- K2NaMnCl6 [I4/m, #87], neutral chlorine interstitial, 30-site supercell, all Δμ = 0 relative to the elemental phases: PBEsol (remark: doubtful: this method may have relaxed the cell to another structure than the given one) formation energy 0.9 eV
- Y2AgGa9 [P4/mmm, #123], neutral hydrogen at an interstitial site, supercell of 24 atoms: LDA density of electronic states g(E) within roughly 0.4 eV on either side of the Fermi level 0.330 states/eV per atom
- Cu2HgSiS4 [Pmn21], Au substituting for Si, 1 in 4: r2SCAN+rVV10 energy of substitution 3.5 eV
- La2ScAlO6 [P21/c, #14]: HSE06 calculated largest eigenvalue gap in the neighborhood of the Fermi level 5.912 eV, calculated E_gap (HOMO-LUMO) 5.912 eV